Crystal; Symmetry; Case; Method; E_surf [J m⁻²]
CsFeAl2F9; C2/c; (010) surface; DFT-r2SCAN; 0.50